Calculated properties

CsICl2(11-20) slab (R-3m), 6.0 Å slab / HSE06@PBE / calculated minimum direct band gap 3.679 eV
ordered PbSe0.625S0.375, sheet / DFT (PBEsol) / valence band maximum below the vacuum level 4.38 eV
In5Al3Te8 (C2) / DFT (PBEsol) / cell volume per atom 29.6 A^3/atom
Mg3Zn2O5 (C2/m), (100) surface, 17.3 Å film / rigid-ion Morse (force field) / surface energy per unit area 2.78 J/m²
InTi (P-6m2) / DFT (PBEsol) / calculated bandgap 0.00 eV
CdHgSTe (R3m) / Stillinger-Weber (force field) / cell volume per atom 29.1 A^3/atom
MgBC (P-6m2), (11-20) surface, 5.7 Å film / PBE+D3(BJ) / vacuum work function 3.35 eV
SnPb2Se2Te (Immm) / HSE06 hybrid DFT (remark: doubtful: the step to a band edge, which was taken from another method's bands, may not hold here) / calculated bandgap 0.00 eV
Be4NiSi (F-43m), neutral Be-on-Si antisite, 24-atom cell, from the pure elements / r2SCAN meta-GGA (remark: doubtful: it includes the strain energy of another functional's geometry) / E_f -1.15 eV
Mg4SnGeSi2N8 (P1) / SevenNet-0 (machine-learned potential) / cell volume per atom 12.0 A^3/atom
BaLiH3 (Pm-3m) / DFT-LDA / electron effective mass 0.37 m_e
B2PAs (P-4m2), neutral B vacancy, 32-atom supercell / DFT (PBEsol) (remark: doubtful: the moment doesn't fit the electron count, so bands are partly filled on this k-mesh) / calculated largest energy gap near the Fermi level 0.361 eV / calculated energy gap between occupied and unoccupied states 0.000 eV
GaLiSiO4 (C2/m), neutral H interstitial, 28-atom supercell, elemental reference states / DFT-LDA (remark: doubtful: it includes the strain energy of another functional's geometry) / E_f 1.87 eV
NbTa2Si6(001) slab (C222), 13.2 Å slab / DFT (PBEsol) / vacuum work function 4.15 eV
ordered Cd0.2Hg0.2Zn0.6S(11-20) slab (R3m), 5.9 Å slab / HSE06 hybrid DFT / CBM depth below vacuum 3.71 eV
rocksalt HfC (Fm-3m), substitutional Ge impurity at the C site, site fraction 1/16 / r2SCAN+rVV10 (remark: doubtful: it includes the strain energy of another functional's geometry) / energy of substitution 3.60 eV